Computed values

CaB2TeO6 (space group R-3) / r2SCAN meta-GGA / ΔHf -2.27 eV/atom